{"formula": "tetragonal Cu1 La2 Li1 O2 Se2", "sg": "P-4m2, no. 115", "xc": "hybrid DFT (HSE06)", "remark": "doubtful: it includes the strain energy of another functional's geometry", "energy of formation [eV/atom]": -2.41}
{"formula": "triclinic F1 La1 O3 Te1", "sg": "P-1, no. 2", "case": "uniaxial [100] strain of -0.5%", "xc": "HSE06+BSE", "remark": "doubtful", "binding energy of the lowest direct exciton [eV]": 1.261, "energy of the lowest bright exciton [eV]": 3.885, "refractive index at 589 nm with excitons": 1.917}